formula  symmetry  case  functional  result
Ag2SnBr6  R-3  at 4 GPa  rVV10  lowest optical phonon at the zone centre (negative if imaginary) 29.36 cm⁻¹
rhombohedral Y2PtTe  R-3m  -  r²SCAN  lowest optical phonon at the zone centre (negative if imaginary) 89.36 cm⁻¹; resistivity from phonons at 300 K (in the basal plane) 78.59 μΩ cm; resistivity from phonons at 300 K (along c) 58.53 μΩ cm; electron-phonon coupling constant λ 0.570; electrons' mean free path at 300 K 4.661 nm
monoclinic La2Ag2O5  C2/m  -  PBEsol  lowest optical phonon at the zone centre (negative if imaginary) 68.74 cm⁻¹
cubic perovskite BaMoO3  -  -1% uniaxial strain along [001]  HSE12s  lowest optical phonon at the zone centre (negative if imaginary) 147.9 cm⁻¹
trigonal PbSi2CGe2  P3m1  +2% biaxial strain in the (11-20) plane  PET-OMat-S (machine-learned potential)  lowest optical phonon at the zone centre (negative if imaginary) 56.87 cm⁻¹
tetragonal YInV2O8  I-4  -  r²SCAN+D3(BJ)-ATM  lowest optical phonon at the zone centre (negative if imaginary) 136.1 cm⁻¹; mean electronic relative permittivity 4.968; long-wavelength refractive index (mean over directions) 2.229; birefringence (extraordinary less ordinary index) -0.113
rhombohedral Rb3TaSeTe3  R3m  -  r²SCAN  lowest optical phonon at the zone centre (negative if imaginary) 35.30 cm⁻¹; mean electronic relative permittivity 4.230; long-wavelength refractive index (mean over directions) 2.057
trigonal BaZn2N2  P-3m1  -  HSE06  lowest optical phonon at the zone centre (negative if imaginary) 92.13 cm⁻¹
Y2Se3  Fddd  -  r²SCAN  lowest optical phonon at the zone centre (negative if imaginary) 44.43 cm⁻¹
rhombohedral Hg2Zn3Se2Te3  R3m  -  Stillinger-Weber (force field)  lowest optical phonon at the zone centre (negative if imaginary) 28.93 cm⁻¹
tetragonal CsKS  P4_2/mmc  -  PET-OMAD-S (machine-learned potential)  lowest optical phonon at the zone centre (negative if imaginary) 30.25 cm⁻¹
VMoNbS6  Cm  +2% biaxial strain in the (001) plane, other dimensions held  rVV10  lowest optical phonon at the zone centre (negative if imaginary) 108.9 cm⁻¹